Calculated properties

amorphous In-Zn oxide (In:Zn = 5:1), O atom (bonded to 3 In; 3.89 Å from the defect) at an O vacancy holding two H (charge 0; as two H on metals; the missing O was bonded to 3 In; nearest metals In at 2.0 Å, In at 2.3 Å, In at 2.5 Å, Zn at 2.9 Å and In at 3.4 Å) by HSE06 on r²SCAN geometries (remark: such values missed their lab check; a learned potential made the glass) → ¹⁷O quadrupolar coupling constant C_Q 5.67 MHz
ZrCp(NMe2)3 adsorbed on fluorinated β-Ga2O3(010), with 2.9 terminal F and 8.7 bridging F per nm², not dissociated, surface concentration 0.73E14 cm-2 by HSE06-D3//r²SCAN+rVV10 (remark: not checked against measurements; the surface is metastable, as it has a lower form; a bond of the surface opens) → adsorbate binding energy Eb (more negative = stronger binding) -3.34 eV
the reaction Rh(hfac)(CO)2* → Rh(CF3C(O)CC(CF3)O)(CO)2* + H* on Rh(111) precovered with 2.5 CH3 per nm², 1.57 nm² cell, hfac: hexafluoroacetylacetonate by harmonic transition-state theory on rev-vdW-DF2 (remark: this method missed its lab check on clean surfaces' barriers; the search may have missed a lower arrangement of the layer; may be too fast, as any rise to the separated fragments isn't counted) → decadic logarithm of the forward rate coefficient in s⁻¹ at 200 °C -0.7, decadic logarithm of the forward rate coefficient in s⁻¹ at 300 °C 1.8, decadic logarithm of the forward rate coefficient in s⁻¹ at 400 °C 3.6, log10 of the reactive sticking probability at 300 °C, assuming no blocking by the layer 0.0
rock salt AlN with C on 2.08% of the anion sites and O on 2.08% of the anion sites, stress-free, Al48CN46O cell by LDA (remark: not checked against measurements) → a-axis lattice parameter 4.016 angstrom
α-cristobalite SiO2(101) with a single-silanol density of 4.9 nm⁻², band of the rock of CH3 bonded to Si (the highest in wavenumber of 3 such; 3 modes per cell) at the reacting site before the step O-SiMe3* + BCl3 → O-BCl2* + SiMe3Cl (earlier: SiMe3(NMe2) binds at O-H and loses NMe2 as HNMe2), cell area 1.6 nm² by rev-vdW-DF2 (remark: such values missed their lab check in r2SCAN+rVV10) → intensity-weighted harmonic frequency ΣI_iω_i/ΣI_i 839 cm⁻¹
MgZnO2 (Pmc21) with Sn on 12.5% of the Mg sites (2.6×10²¹ cm⁻³), ordered alloy, periodic array of neutral dopants, at the undoped r2SCAN lattice, no spin-orbit coupling by r2SCAN (remark: not checked against measurements; the host is distorted throughout the cell) → folding-corrected conduction band slope dE/dk relative to the undoped band's, at the energy one electron per dopant would fill up to 0.73, spectral weight of the unfolded conduction band at the level corresponding to one electron per dopant 63 %, Sn character of the CB (at EF for 1 e⁻ per dopant) 12 %, replaced-atom character of the undoped conduction band at the energy corresponding to a filling of one electron per dopant 1.0 %
S adsorbed on free-standing single-layer InSe by HSE06 (remark: such sites, shapes and spins missed their lab check) → M_tot (spin only, q = -1) 1 μ_B, shortest S–Se bond length, charge state -1 2.19 angstrom, Bader net charge on sulfur in charge state -1 -0.62 e
HfZrO4 [Pc], F on O's site next to Sc on Hf's site, polar orthorhombic phase, Hf and Zr in alternate (001) planes, charge +1, spin 1/2, on the O site with 2 Hf and 1 Zr at a mean 2.11 Å, about C1 symmetry, nucleus: Hf with 7 O at 2.02 to 2.26 Å, 3.18 Å from the atom with the most spin by PBEsol on HSE06 geometries (remark: a lower, rearranged state exists; the isotropic part lacks core polarization) → Hf-177 isotropic HFCC -2.81 MHz, dipolar ¹⁷⁷Hf hyperfine coupling constant T (A∥ = a_iso + 2T) 0.46 MHz
CoSi2 (cobalt silicide) [Fm-3m], Bi_Si by PBEsol on r²SCAN geometries (remark: not checked against measurements) → solution energy of Bi relative to bulk Bi and bulk Si 3.32 eV
pristine Ir(111), N atom (in C8H20N2Si; bonded to 2 C and Si) of reacted SiH2(NEt2)2 (split into C8H20N2Si (on Ir) and 2 × H (on Ir)), θ = 0.63 nm⁻² by r²SCAN+rVV10 (remark: other products may be lower) → shortest N–C bond length 1.46 angstrom, longest N–C bond length 1.47 angstrom, d_N-Si 1.72 angstrom, vertical position with respect to the top non-H surface atom prior to adsorption 3.4 angstrom
gas-phase ligand exchange between VOCl3 and SiH3N(CH3)2 to form VO(N(CH3)2)Cl2 and SiH3Cl by PW6B95-D3(BJ)//ωB97X-D3(BJ) (remark: not checked against measurements) → ΔH‡ (298 K, singlet path, vs. separated reactants) 15.2 kJ mol⁻¹
AlN(000-1) under H coverage, reaction InCH3(g) + H* → InH(CH3)* (insertion in a surface bond) at a surface N atom, three-quarter H coverage of the outermost atoms, 1.00 nm² cell by HSE06-D3(BJ)//r²SCAN+rVV10 (remark: not checked against measurements) → binding energy of the reactant to the surface (negative if bound) -1.34 eV, E(product) − E(separated reactants) -1.07 eV
amorphous In-Zn oxide (In:Zn = 1:5), O atom (bonded to 4 Zn; 3.46 Å from the defect) at an O vacancy holding two H (charge +2; as one H on metal and a hydroxyl; the missing O was bonded to 4 Zn; nearest metals Zn at 1.7 Å, Zn at 2.0 Å, Zn at 2.2 Å, Zn at 2.6 Å and In at 3.1 Å) by LAK on r²SCAN geometries (remark: such values missed their lab check; a learned potential made the glass; includes a lasting rearrangement of the glass) → ¹⁷O quadrupolar coupling constant C_Q -1.06 MHz
Ru [P63/mmc], ordered alloy with Pd on 1 of 16 Ru sites, neutral Ru15Pd cell of symmetry P-6m2, in tension along [0001], other stresses relaxed by r2SCAN (remark: run without spin, though a magnetic state lies lower at the highest stress) → length of the most stretched Ru–Ru bond at 0% tensile strain 2.645 angstrom, length of the most stretched Ru–Ru bond at 1% tensile strain 2.659 angstrom, length of the most stretched Ru–Ru bond at 2.5% tensile strain 2.682 angstrom, length of the most stretched Ru–Ru bond at 5% tensile strain 2.722 angstrom, length of the most stretched Ru–Ru bond at 7.5% tensile strain 2.779 angstrom, length of the most stretched Ru–Ru bond at 8.8% tensile strain 2.846 angstrom
4H-CSi, (Cl_C + P_Si) complex, 4H polytype, charge -1, spin 1/2, on the hexagonal site of C and the quasi-cubic site of Si, about C1 symmetry, nucleus: Si with 3 C at 1.83 to 1.84 Å and 1 Cl at 2.41 Å, with the most spin by DD-PBE0 on HSE06 geometries → Voronoi spin population of the atom 0.286 electrons
the gas-phase oxidative addition CoH(PF3)3 + CH4 → CoH2(CH3)(PF3)3 by PW6B95-D3(BJ)//ωB97X-D3(BJ) (remark: the same calculation in ωB97M-V missed its lab check on transition metals' reaction enthalpies; the path may end in a higher isomer of the product) → ΔH of reaction at 298 K 27.4 kJ mol⁻¹
gaseous PtMe3(NH2), name: amidotrimethylplatinum by binary-encounter-Bethe (BEB) theory on Hartree-Fock orbitals with an ωB97M-V threshold (remark: not checked against measurements) → maximum total electron-impact ionization cross section 17.7 Å², electron energy at the ionization cross section maximum 76 eV
Cu [Fm-3m], cleavage through a sheet of Al on Cu sites in the (111) plane, 2.01 Al per nm² or 1 per 9 primitive cells of the plane, neutral cell, cut between atomic planes 2.06 Å apart by RPBE on rescaled r²SCAN geometries (remark: not checked against measurements) → change in rigid work of separation per Al atom relative to the pure crystal -0.03 eV, critical stress σc for rigid cleavage, estimated at the r²SCAN peak-stress opening 17.2 GPa, relative change in peak traction compared with the pure crystal, estimated at the r2SCAN peak opening -0.6 %
SrO-terminated tetragonal SrTiO3 (001), originally clean, after adsorbing 7.4 HCl per square nanometre, removal of one surface atom as H2O(g), 1.21 nm² surface cell by rev-vdW-DF2//r²SCAN+rVV10 (remark: not checked against measurements; a rebuilt layer, which a real surface needn't reach; an upper bound) → removal energy of the most easily removed site found, with surface species providing any ligands 1.00 eV
Ni3Si (nickel silicide) [Pm-3m], neutral V_Ni by RPBE on r²SCAN geometries (remark: not checked against measurements) → formation energy referenced to bulk Ni 1.43 eV
gallium zinc oxide (amorphous, 1 Ga per 5 Zn), Zn atom (bonded to 4 O; to 3 O without the defect; 3.90 Å from the defect) at interstitial H (charge -1; as H on metal; nearest metals Zn at 1.6 Å, Zn at 1.7 Å, Zn at 3.1 Å, Zn at 3.5 Å and Ga at 3.5 Å) by HSE06 on r²SCAN geometries (remark: such values missed their lab check; a learned potential made the glass; usually not the lowest form at this charge; includes a lasting rearrangement of the glass) → ⁶⁷Zn quadrupolar coupling constant C_Q 18.6 MHz
gaseous MgCp(CF3), name: (cyclopentadienyl)(trifluoromethyl)magnesium by B2GP-PLYP-D3(BJ)//ωB97X-D3(BJ) (remark: not checked against measurements) → ionization energy without geometry relaxation 9.44 eV, first adiabatic ionization energy 8.96 eV, electron affinity (adiabatic) 0.43 eV, anion vertical detachment energy 1.21 eV
an O vacancy near the interface of Al2O3 on In-terminated InP(001), 5.8 Å into the amorphous Al2O3 from interface 2, the lower cation-terminated (001) face of InP against Al2O3, at a site bonded to 3 Al by HSE06 (remark: one site in one model; a nearby site is lower; a lower state of another sort isn't counted; not converged with the cell's size; a lower structure may be missing; this method missed its lab check) → effective correlation energy U (negative for negative-U behavior), charge state +1 0.07 eV
otherwise hydrogen-terminated Ge(001) 2x1 surface, reaction Al(CH3)3(g) → Al(CH3)2* + CH3* (dissociative adsorption) at the two atoms of one dimer (bare Ge and bare Ge), 2.56 nm² surface cell by r²SCAN+rVV10 → product-state bond length of the newly formed Al–Ge bond 2.46 angstrom, product-state bond length of the newly formed C–Ge bond 1.98 angstrom